At the HSE06 on r2SCAN geometries level, a Zn atom (bonded to 4 O; 2.27 Å from the defect) at interstitial H (charge -1; as H on metal; nearest metals Zn at 1.7 Å, In at 1.9 Å, Zn at 2.3 Å, Zn at 2.9 Å and Ga at 3.1 Å) in amorphous In-Ga-Zn oxide (In:Ga:Zn = 1:1:2) (remark: such values missed their lab check; a learned potential made the glass; usually not the lowest form at this charge; includes a lasting rearrangement of the glass) shows a C_Q (e²qQ/h) of ⁶⁷Zn of -29.6 MHz. At the HSE06 on r2SCAN+rVV10 geometries level, an unsupported 8-cation-layer HfO2 (001) slab cleaved from the tetragonal P42/nmc phase (indexed in a 3.6 × 3.6 × 5.2 Å basis, double-sided H2O adsorption, 2 per side per 25 Å² cell) (remark: not checked against measurements) shows an E(parent bulk) − E(monoclinic P21/c bulk) of 154.7 meV per cation. According to B2GP-PLYP-D3(BJ)//ωB97X-D3(BJ), the loss of F⁻ from GaFBr2 on gas-phase electron attachment to leave neutral GaBr2 (remark: not checked against measurements) has a reaction threshold energy from thermochemistry at 0 K of 1.75 eV. At the optB86b-vdW level, a parallel bilayer of GaS on H-MoTe2 in AbA AbbA stacking (sites lettered from the bottom, anions in capitals, strained to a common lattice) (remark: not checked against measurements; sensitive to the choice of valence shells) shows an energy relative to AbA BccB stacking of 75.16 meV per unit cell and an interlayer spacing d (between the facing atomic planes) of 3.938 angstrom. According to HSE06 on r2SCAN geometries, an O atom (bonded to 1 In, 1 Ga and 2 Zn; 3.57 Å from the defect) at an O vacancy (charge +2; the missing O was bonded to 1 In, 1 Ga and 2 Zn; nearest metals Zn at 1.6 Å, In at 2.3 Å, Zn at 2.3 Å, Ga at 2.7 Å and In at 3.4 Å) in amorphous InGaZnO4 (cooled at 270 K/ps) (remark: such values missed their lab check; a learned potential made the glass) has a ¹⁷O NMR quadrupolar coupling parameter C_Q of 3.69 MHz. At the DD-RSH-CAM level, a Ge-on-Mg substitution (Ge_Mg) in magnesium monoxide shows a nearest-neighbor Ge-O distance (charge state +2) of 1.91 angstrom, an off-centre displacement of the Ge atom at charge +2 of 0.01 angstrom, a nearest-neighbor Ge-O distance (charge state 0) of 2.22 angstrom and an off-centre displacement of the Ge atom at charge 0 of 0.00 angstrom. According to ωB97M-V/SMD//B3LYP-D4 with 12 explicit outer waters, the aqueous equilibrium [Fe(C6H5N3)(H2O)5]²⁺ ⇌ [Fe(C6H4N3)(H2O)5]⁺ + H⁺ (ligand, in any protonation state: benzotriazole) (remark: this method missed its lab check; the method's mean absolute error on like measurements is 1.6 log units) has a pK_a at 25 °C of 5.1 and a ΔG°_rxn(25 °C) of 29.3 kJ mol⁻¹. According to optB88-vdW//rev-vdW-DF2, the CH3CH(C)NCHCNC(CH2)CH2* + O* → CH3CH(C)NCHCNC(CH)CH2* + OH* step on the (111) surface of Ni (remark: not checked against measurements) has a ΔE_rxn (species adsorbed separately) of 0.80 eV. According to HSE06, V_O–H complex near the a-HfO2/a-In3GaZn2O8 interface (within non-crystalline In3GaZn2O8, 0.5 Å from interface no. 1) (remark: one site in one model; a lower structure may be missing; the passivant doesn't stay bonded at the defect; not checked against measurements) has a binding energy of H relative to a free H atom (positive if bound), charge state +2 before and after binding of 2.44 eV, a hydrogen binding energy (positive when bound, relative to the free atom) for EF at the top of the valence band of amorphous In3GaZn2O8 of 4.68 eV and a binding energy with respect to atomic H (positive = exothermic binding) at EF = EV + Eg/2 of amorphous In3GaZn2O8 of 3.55 eV. According to r2SCAN+rVV10, the etch step *TiF2 + *O + HF(g) + HF(g) → *TiF2-F + *O-H + HF(g) (HF splitting its H-F bond over TiF2 and O, with a second HF as the proton's relay) on F-terminated rutile TiO2(110) with terminal and bridging fluorine densities of 5.2 and 5.2 nm⁻², respectively (site with one Ti initially coordinated to four O (1.86, 1.90, 1.90, 2.02 Å) and two F (1.97, 1.97 Å), 1.15 nm² surface cell) (remark: not checked against measurements; a better way to the gas may need less; sensitive to the slab's thickness; the surface is metastable, as it has a lower form) has an overall barrier including desorption (largest rise from any state to a later one) of 1.12 eV. According to B2GP-PLYP-D3(BJ)//ωB97X-D3(BJ), the gas-phase dissociation BH2Br → BH2 + Br (remark: not checked against measurements) has a bond dissociation energy D_0 of 4.47 eV. At the r2SCAN+rVV10 level, the reaction Si-H* + SiH(NMe2)3 → Si-SiH(NMe2)2* + HNMe2 (ligand exchange on a hydrogen-ended surface) on Si0.5Ge0.5(100)(2×1)-H with all dimer atoms singly H-terminated (1.22 nm² supercell) (remark: not checked against measurements; one random arrangement of the alloy) shows an activation barrier relative to the adsorbed state of 1.14 eV, a TS energy vs. separated reactants of 0.56 eV and a barrier for the back reaction of the adsorbed products of 0.30 eV. According to ωB97M-V//ωB97X-D3(BJ), the gas-phase ion-pair formation e⁻ + MnOCl2 → MnCl2⁺ + O⁻ + e⁻ (remark: not checked against measurements; unsure, as CCSD(T) disagrees) has a reaction threshold energy from thermochemistry at 0 K of 11.43 eV. At the PBEsol (partly with r2SCAN force constants) + T-matrix and Boltzmann transport level, an Au-on-Al substitution (Au_Al) in aluminium nitride (charge -2, defect conc. 1E20 cm-3, w/o free-carrier scattering) (remark: the same calculation in r2SCAN missed its lab check on dopants that give free carriers; the defect's scattering is probably a little low; may not be converged in the phonon mesh; from a small supercell, whose images affect the defect strongly; rough, as an atom is too loosely held to be harmonic) shows a 300 K lattice thermal conductivity k⊥c of 111 W/mK and a phonon thermal conductivity parallel to the c-axis at room temperature of 108 W/mK. According to HSE06-D3(BJ) on r2SCAN+rVV10 geometries, one Br atom on suspended graphene with a hexagonal hexavacancy whose 6 edge carbons are substituted with O (permeation TS) has a total magnetic moment of 1 μB. At the transition-state theory on HSE06//r2SCAN+rVV10 with r2SCAN+rVV10's prefactor level, an individual germanium atom on otherwise adsorbate-free silicon (100) with rows of buckled dimers forming a p(2×2) structure (remark: the same calculation in r2SCAN+rVV10 missed its lab check on barriers; probably depends on the cell's size; assumes that the spin changes freely along the path) shows an adatom hop rate per path along the second-easiest diffusion direction at 25 °C of 0.00048 s⁻¹, an adatom hop rate per path along the second-easiest diffusion direction at 100 °C of 0.90 s⁻¹, an adatom hop rate per path along the second-easiest diffusion direction at 250 °C of 4900 s⁻¹ and an adatom hop rate per path along the second-easiest diffusion direction at 400 °C of 570000 s⁻¹. According to HSE06 (partly with r2SCAN force constants) + T-matrix and Boltzmann transport, Ag on C's site in 3C-SiC (F-43m) (charge +3, no free-carrier scattering) (remark: the same calculation in r2SCAN missed its lab check on dopants that give free carriers; the defect's scattering is probably a little low; rough, as it's largely extrapolated to long waves; from a small supercell, whose images affect the defect strongly) has a 300 K lattice thermal conductivity at a defect density of 1E21 cm-3 of 39.8 W/mK. At the rev-vdW-DF2//r2SCAN+rVV10 level, the reaction ZrH2* + F* + H2(g) → ZrH3* + HF(g) at a top Zr atom (originally bonded to already come out onto the surface, 6.4 Å from its site, and has 6 F) on fluorinated m-ZrO2(-111) with 18.0 F/nm² (restructured surface, 1.33 nm² supercell) (remark: not checked against measurements; includes a rearrangement of the surface; the surface has many rebuilt forms, and lower ones may exist; the surface is metastable, as it has a lower form) shows a reaction energy of the ligand uptake step of 1.62 eV. At the ωB97M-V without VV10//ωB97X-D3(BJ) level, gaseous SnFBr (name: bromofluorotin) shows a total dipole moment of 3.36 D. According to transition-state theory on r2SCAN+rVV10, the reaction Ru(dmbd)(CO)3 → Ru(dmbd)(CO)3* (between the inhibitors; Ru(dmbd)(CO)3 = tricarbonyl(2,3-dimethylbutadiene)ruthenium) at a full inhibitor layer of butanal (bound by butanal → C4H7O* + ½ H2; 3.8 per nm²), less one molecule per cell, on clean ruthenium (0001) surface (1.57 nm² slab cell, gas phase at 10 Pa) (remark: not checked against measurements; from a constrained structure, not a true saddle; the inhibitors move aside, over an unknown barrier; the top may be a constrained point on the way into the layer; with estimated vibrations) has a log10 of the pre-exponential factor for the reaction from the adsorbed state in s⁻¹ at 250 °C of 13.5 and a log10 of the first-order rate constant for reaction of the adsorbed species, in s⁻¹, at 250 °C of 0.4. At the DD-r2SCAN level, an O self-interstitial (O_i) in cubic yttrium(III) oxide (Ia-3) (global-minimum configuration found for each charge state) (remark: not checked against measurements) shows a trap level Et − Ev (+/0) of 1.42 eV, a pressure derivative of the (+1/0) level position above the valence-band maximum of -8 meV/GPa and a d[EC − ε(+1/0)]/dP of 38 meV/GPa. According to HSE06 on r2SCAN geometries, an O atom (bonded to 1 In and 3 Zn; 3.89 Å from the defect) at an O vacancy (charge +2; the missing O was bonded to 3 In and 2 Zn; nearest metals Zn at 2.2 Å, In at 2.4 Å, In at 2.4 Å, Zn at 2.4 Å and In at 2.6 Å) in amorphous In-Zn-O with In:Zn = 1:2 (remark: such values missed their lab check; a learned potential made the glass) has a ¹⁷O NMR quadrupolar coupling parameter C_Q of -3.16 MHz. According to r2SCAN, the As–N complex (As_Si–N_O) in quartz (silicon(IV) oxide) (P3221) (global-minimum configuration found for each charge state) (remark: not checked against measurements) has a trap level Et − Ev (+/0) of 0.79 eV, a pressure derivative of the (+1/0) level position above the valence-band maximum of 25 meV/GPa and a d[EC − ε(+1/0)]/dP of 69 meV/GPa. At the PBEsol level, Zn-V co-doped wurtzite AlN with 33.3% Zn and 16.7% V on the cation sites (σ = 0, Al24Zn16V8N48 SQS (one configuration), lowest path found for P reversal of 48 f.u., no constraint on the path) (remark: not checked against measurements) shows a ΔEsw (switching barrier) of 45.8 meV per formula unit.